Calculations on NiAs-type MoN (space group P63/mmc) (+1.8% shear strain between [11-20] and [1-100]) with r2SCAN meta-GGA yield a near-Fermi-level density of states (DOS, window half-width ≈ 0.2 eV) of 0.455 states/eV per atom, a mean Fermi speed of 7.136 10⁵ m/s, a ΔE vs. the undeformed cell of 1.774 meV per atom and a stress in shear of 3.271 GPa.
Calculations on Cs5KAs2 (space group P-6m2) with SevenNet-0 (machine-learned potential) yield an average volume per atom of 49 Å3/atom.